Task: estimate the r²SCAN on HSE06 geometries result for an oxygen–titanium divacancy in rutile TiO2 (charge -1, spin 1/2, about C1 symmetry, nucleus: O with 2 Ti at 1.75 to 1.86 Å, 2.77 Å from the atom with the most spin) (remark: this charge is never the stable one).
Answer: ¹⁷O quadrupolar coupling constant C_Q -0.83 MHz and local spin population from Voronoi analysis 0.029 electrons

Task: estimate the r²SCAN on HSE06 geometries result for N in an interstitial position in α-Al2O3 (R-3c, rhombohedral) (charge +2, spin 1/2, about C1 symmetry, nucleus: O with 4 Al at 1.87 to 2.00 Å, 2.32 Å from the atom with the most spin) (remark: a lower, rearranged state exists).
Answer: ¹⁷O quadrupolar coupling constant C_Q 2.32 MHz and local spin population from Voronoi analysis 0.055 electrons

Q: What does r²SCAN on HSE06 geometries give for a vanadium dopant on a Zn site in ZnO (charge +2, spin 1/2, about Cs symmetry, nucleus: O with 1 V at 1.81 Å and 3 Zn at 2.09 to 2.13 Å, 1.81 Å from the atom with the most spin, mean of 2 alike)?
A: The ¹⁷O quadrupolar coupling constant C_Q is 1.19 MHz and the local spin population from Voronoi analysis is 0.010 electrons.

Q: What does DD-PBE0 on HSE06 geometries give for interstitial H in HfO2 (Pca21) (charge 0, spin 1/2, about C1 symmetry, nucleus: O with 4 Hf at 2.11 to 2.27 Å, 2.62 Å from the atom with the most spin) (remark: this charge is never the stable one; the electron may be partly the host's own; the sign means little, as η is near 1)?
A: The ¹⁷O quadrupolar coupling constant C_Q is -1.17 MHz.

Task: estimate the r²SCAN on HSE06 geometries result for C on Si's site next to P on Si's site in α-quartz SiO2 (P3221) (charge 0, spin 1/2, about C1 symmetry, nucleus: O with 2 Si at 1.60 Å, 2.89 Å from the atom with the most spin) (remark: this charge is never the stable one).
Answer: ¹⁷O quadrupolar coupling constant C_Q -5.29 MHz and local spin population from Voronoi analysis 0.027 electrons

Q: What does PBEsol on HSE06 geometries give for a N dopant on an O site in ZrSiO4 (I4_1/amd, tetragonal) (charge 0, spin 1/2, about Cs symmetry, nucleus: O with 1 Si at 1.62 Å and 2 Zr at 2.13 to 2.27 Å, 2.81 Å from the atom with the most spin, mean of 2 alike) (remark: the sign means little, as η is near 1)?
A: The ¹⁷O quadrupolar coupling constant C_Q is -2.28 MHz.

Task: estimate the r²SCAN on HSE06 geometries result for a Fe dopant on a Zr site in baddeleyite (ZrO2) (charge +2, spin 3, about C1 symmetry, nucleus: O with 3 Zr at 2.15 to 2.24 Å, 2.94 Å from the atom with the most spin).
Answer: ¹⁷O quadrupolar coupling constant C_Q -11.4 MHz and local spin population from Voronoi analysis 0.707 electrons

Q: What does DD-PBE0 on HSE06 geometries give for a complex of a vacant Sr site and H in an interstitial position in tetragonal TiSrO3 (I4/mcm, tetragonal) (charge 0, spin 1/2, about C1 symmetry, nucleus: O with 2 Ti at 1.88 to 1.98 Å and 3 Sr at 2.70 to 2.78 Å, 2.76 Å from the atom with the most spin) (remark: this charge is never the stable one; some of the distortion may be the host's own; the sign means little, as η is near 1)?
A: The ¹⁷O quadrupolar coupling constant C_Q is -1.07 MHz.

Q: What does r²SCAN on HSE06 geometries give for a vacant O site in hexagonal GeO2 (charge +1, spin 1/2, about C1 symmetry, nucleus: O with 2 Ge at 1.74 to 1.77 Å, 1.77 Å from the atom with the most spin, the higher in isotropic coupling's size of 2 such) (remark: this charge is never the stable one)?
A: The ¹⁷O quadrupolar coupling constant C_Q is -7.77 MHz and the local spin population from Voronoi analysis is 0.083 electrons.

Q: What does r²SCAN on HSE06 geometries give for a complex of an In substitutional and O in an interstitial position in Si (charge 0, spin 1/2, about Cs symmetry, nucleus: O with 2 Si at 1.62 to 1.64 Å, part of the defect, 1.62 Å from the atom with the most spin)?
A: The ¹⁷O quadrupolar coupling constant C_Q is -4.92 MHz and the local spin population from Voronoi analysis is 0.049 electrons.

Q: What does r²SCAN on HSE06 geometries give for a complex of a Hf dopant on an In site and a vacant Ga site in ZnGaInO4 (P2/m, monoclinic) (Ga and Zn ordered in rows, charge -1, spin 1/2, on the In site with 6 O at a mean 2.19 Å, about C1 symmetry, nucleus: O with 2 Ga at 1.90 to 1.91 Å and 1 Zn at 1.99 Å, 2.61 Å from the atom with the most spin)?
A: The ¹⁷O quadrupolar coupling constant C_Q is 4.78 MHz and the local spin population from Voronoi analysis is 0.036 electrons.

Task: estimate the r²SCAN on HSE06 geometries result for an O self-interstitial in cubic In2O3 (charge -1, spin 1/2, about C1 symmetry, nucleus: O with 4 In at 2.14 to 2.21 Å, 2.67 Å from the atom with the most spin) (remark: this charge is never the stable one).
Answer: ¹⁷O quadrupolar coupling constant C_Q 1.34 MHz and local spin population from Voronoi analysis 0.047 electrons

Q: What does r²SCAN on HSE06 geometries give for Si on the Hf site in hafnon (HfSiO4) (charge -1, spin 1/2, about C1 symmetry, nucleus: O with 1 Si at 1.60 Å and 1 Hf at 2.15 Å, 2.41 Å from the atom with the most spin)?
A: The ¹⁷O quadrupolar coupling constant C_Q is 2.56 MHz and the local spin population from Voronoi analysis is 0.064 electrons.

Q: What does r²SCAN on HSE06 geometries give for a complex of an O self-interstitial and an O self-interstitial in beta-Ga2O3 (C2/m, monoclinic) (charge +1, spin 1/2, about C1 symmetry, nucleus: O with 3 Ga at 1.84 to 1.94 Å, 2.69 Å from the atom with the most spin) (remark: this charge is never the stable one)?
A: The ¹⁷O quadrupolar coupling constant C_Q is 6.05 MHz and the local spin population from Voronoi analysis is 0.018 electrons.

Q: What does r²SCAN on HSE06 geometries give for a Mg dopant on a Hf site in ordered Hf0.5Zr0.5O2 (Pc, monoclinic) (polar orthorhombic phase, Hf and Zr in alternate (001) planes, charge -1, spin 1/2, about C1 symmetry, nucleus: O with 2 Zr at 2.05 to 2.14 Å and 1 Hf at 2.14 Å, 2.79 Å from the atom with the most spin)?
A: The ¹⁷O quadrupolar coupling constant C_Q is 2.08 MHz and the local spin population from Voronoi analysis is 0.024 electrons.